Simulation summary

1. clean ruthenium (0001) surface, reaction Hf(OtBu)4 → Hf(OtBu)3* + OtBu* (Hf(OtBu)4 = tetrakis(tert-butoxo)hafnium) at a full inhibitor layer of butanal (bound by butanal → C4H7O* + ½ H2; 3.8 per nm²), surface cell area 1.57 nm², p = 10 Pa: transition-state theory on r²SCAN+rVV10 (remark: not checked against measurements; the inhibitors move aside, over an unknown barrier; with estimated vibrations) log10 of the pre-exponential factor for the reaction from the adsorbed state in s⁻¹ at 250 °C 11.8, decadic logarithm of the rate coefficient in s⁻¹ for reaction out of the adsorbed state at 250 °C -16.9
2. clean tungsten (110) surface, reaction MoOCl4 → MoOCl3* + Cl* at a full inhibitor layer of trimethoxy(propyl)silane (bound by Si(nPr)(OMe)3 → SiC5H13O2* + CH2O* + ½ H2; 2.0 per nm²), less one molecule per cell,, surface cell area 1.48 nm², p = 10 Pa: transition-state theory on r²SCAN+rVV10 (remark: not checked against measurements; an unconfirmed saddle; other bonds change too; the reference layer relaxed to a lower form; with estimated vibrations) log10 of the pre-exponential factor for the reaction from the adsorbed state in s⁻¹ at 400 °C 13.2, decadic logarithm of the rate coefficient in s⁻¹ for reaction out of the adsorbed state at 400 °C 12.4
3. OH-terminated amorphous Al2O3 (7.2 OH nm⁻²), reaction Mo(CO)6 → Mo(CO)5* + CO at a full inhibitor layer of ethanol (bound by EtOH + OH* → C2H5O* + H2O; 5.4 per nm²), less one molecule per cell,, surface cell area 1.11 nm², p = 10 Pa: transition-state theory on r²SCAN+rVV10 (remark: not checked against measurements; an unconfirmed saddle; one patch of a glass that a learned potential made; the slab has a lower form; with estimated vibrations) log10 of the pre-exponential factor for the reaction from the adsorbed state in s⁻¹ at 250 °C 13.1, decadic logarithm of the rate coefficient in s⁻¹ for reaction out of the adsorbed state at 250 °C -18.6
4. OH-terminated amorphous SiO2 (4.1 OH nm⁻²), reaction O-H* + Ru(dmpd)2 → O-Ru(dmpd)* + Hdmpd (Ru(dmpd)2 = bis(2,4-dimethylpentadienyl)ruthenium) at a full inhibitor layer of acetic acid (bound by AcOH + OH* → C2H3O2* + H2O; 3.4 per nm²), less one molecule per cell,, surface cell area 1.45 nm², p = 10 Pa: transition-state theory on r²SCAN+rVV10 (remark: not checked against measurements; a lower path may exist; a spectator ligand has slipped on or left its metal; an unconfirmed saddle; one patch of a glass that a learned potential made; the slab has a lower form; with estimated vibrations) log10 of the pre-exponential factor for the reaction from the adsorbed state in s⁻¹ at 250 °C 13.5, decadic logarithm of the rate coefficient in s⁻¹ for reaction out of the adsorbed state at 250 °C -6.6
5. amorphous Ta2O5 with 4.7 OH per nm², reaction Ru(tmm)(CO)3 → Ru(tmm)(CO)2* + CO (Ru(tmm)(CO)3 = tricarbonyl(trimethylenemethane)ruthenium) at a full inhibitor layer of bis(dimethylamino)dimethylsilane (bound by SiMe2(NMe2)2 + H* → SiC4H12N* + C2H7N; 3.1 per nm²), less one molecule per cell,, 1.27 nm² cell, gas at 10 Pa: transition-state theory on r²SCAN+rVV10 (remark: not checked against measurements; one patch of a glass that a learned potential made; other bonds change too; the slab has a lower form; with estimated vibrations) log10 of the pre-exponential factor for the reaction from the adsorbed state in s⁻¹ at 250 °C 12.8, decadic logarithm of the rate coefficient in s⁻¹ for reaction out of the adsorbed state at 250 °C -4.7
6. bare TiN(100) slab, reaction [C5H4N]* + Ru(chd)(CO)3 → [C5H4N]Ru(chd)(CO)2* + CO (Ru(chd)(CO)3 = tricarbonyl(1,3-cyclohexadiene)ruthenium) at a full inhibitor layer of pyridine (bound by pyridine → C5H4N* + ½ H2; 4.5 per nm²), less one molecule per cell,, surface cell area 1.78 nm², p = 10 Pa: transition-state theory on r²SCAN+rVV10 (remark: not checked against measurements; a spectator ligand has slipped on or left its metal; from a constrained structure, not a true saddle; other bonds change too; with estimated vibrations) log10 of the pre-exponential factor for the reaction from the adsorbed state in s⁻¹ at 250 °C 11.3, decadic logarithm of the rate coefficient in s⁻¹ for reaction out of the adsorbed state at 250 °C -12.5
7. OH-terminated amorphous HfO2 (6.7 OH nm⁻²), reaction Ru(tmm)(CO)3 → Ru(tmm)(CO)2* + CO (Ru(tmm)(CO)3 = tricarbonyl(trimethylenemethane)ruthenium) at a full inhibitor layer of trimethoxy(propyl)silane (bound by Si(nPr)(OMe)3 + H* → SiC5H13O2* + CH4O; 2.5 per nm²), surface cell area 1.19 nm², p = 10 Pa: transition-state theory on r²SCAN+rVV10 (remark: not checked against measurements; from a constrained structure, not a true saddle; one patch of a glass that a learned potential made; with estimated vibrations) log10 of the pre-exponential factor for the reaction from the adsorbed state in s⁻¹ at 250 °C 13.2, decadic logarithm of the rate coefficient in s⁻¹ for reaction out of the adsorbed state at 250 °C -35.7
8. monoclinic ZrO2(-111), hydroxylated (4.5 bridging OH per nm²), reaction O-H* + Ru(chd)(CO)3 → O-Ru(CO)3(chd·H)* (Ru(chd)(CO)3 = tricarbonyl(1,3-cyclohexadiene)ruthenium), surface cell area 1.33 nm², p = 10 Pa: transition-state theory on r²SCAN+rVV10 (remark: this method missed its lab check on sticking probabilities; a lower path may exist; with estimated vibrations) log10 of the pre-exponential factor for the reaction from the adsorbed state in s⁻¹ at 250 °C 11.2, decadic logarithm of the rate coefficient in s⁻¹ for reaction out of the adsorbed state at 250 °C -8.7
9. a-Si3N4 with 4.3 NH2/nm² and 4.3 NH/nm², reaction N-H* + HfCl4 → N-HfCl3* + HCl at a full inhibitor layer of butyltrihydroxysilane (bound by Si(nBu)(OH)3 + NH2* → SiC4H11O3* + NH3; 3.4 per nm²), surface cell area 1.16 nm², p = 10 Pa: transition-state theory on r²SCAN+rVV10 (remark: not checked against measurements; an unconfirmed saddle; its edge-sharing tetrahedra may be unusually reactive; one patch of a glass that a learned potential made; the slab has a lower form; with estimated vibrations) log10 of the pre-exponential factor for the reaction from the adsorbed state in s⁻¹ at 250 °C 13.1, decadic logarithm of the rate coefficient in s⁻¹ for reaction out of the adsorbed state at 250 °C -8.9
10. bare Mo(110), reaction [C4H9S]* + SiH3(NiPr2) → NiPr2* + [C4H9S]SiH3 (SiH3(NiPr2) = (diisopropylamino)silane) at a full inhibitor layer of butanethiol (bound by BuSH → C4H9S* + ½ H2; 5.9 per nm²), less one molecule per cell,, 1.54 nm² cell, gas at 10 Pa: transition-state theory on r²SCAN+rVV10 (remark: not checked against measurements; from a constrained structure, not a true saddle; with estimated vibrations) log10 of the pre-exponential factor for the reaction from the adsorbed state in s⁻¹ at 250 °C 12.0, decadic logarithm of the rate coefficient in s⁻¹ for reaction out of the adsorbed state at 250 °C -25.0
11. amorphous MoO3 with 4.1 OH per nm² (a model of molybdenum's native oxide), reaction O-[C3H9Si]* + HfCl4 → O-HfCl3* + [C3H9Si]Cl at a full inhibitor layer of (dimethylamino)trimethylsilane (bound by SiMe3(NMe2) + H* → SiC3H9* + C2H7N; 2.7 per nm²), less one molecule per cell,, 1.46 nm² cell, gas at 10 Pa: transition-state theory on r²SCAN+rVV10 (remark: not checked against measurements; one patch of a glass that a learned potential made; with estimated vibrations) log10 of the pre-exponential factor for the reaction from the adsorbed state in s⁻¹ at 250 °C 13.1, decadic logarithm of the rate coefficient in s⁻¹ for reaction out of the adsorbed state at 250 °C -5.0
12. clean copper (111) surface, reaction Hf(NMe2)4 → Hf(NMe2)3* + NMe2* (Hf(NMe2)4 = tetrakis(dimethylamido)hafnium) at a full inhibitor layer of methanethiol (bound by MeSH → CH3S* + ½ H2; 6.1 per nm²), less one molecule per cell,, surface cell area 1.48 nm², p = 10 Pa: transition-state theory on r²SCAN+rVV10 (remark: not checked against measurements; the inhibitors move aside, over an unknown barrier; with estimated vibrations) log10 of the pre-exponential factor for the reaction from the adsorbed state in s⁻¹ at 250 °C 13.1, decadic logarithm of the rate coefficient in s⁻¹ for reaction out of the adsorbed state at 250 °C 6.4
13. AlN(0001) surface terminated by NH2 on three quarters of the top Al and by NH3 on the remaining quarter, reaction N-H* + MoOCl4 → N-MoCl4(OH)*, surface cell area 1.00 nm², p = 10 Pa: transition-state theory on r²SCAN+rVV10 (remark: this method missed its lab check on sticking probabilities; an electron probably moves on adsorption; other bonds change too; the adsorbed molecule is an ion; the polar slab has an unscreened field; with estimated vibrations) log10 of the pre-exponential factor for the reaction from the adsorbed state in s⁻¹ at 250 °C 11.6, decadic logarithm of the rate coefficient in s⁻¹ for reaction out of the adsorbed state at 250 °C 1.0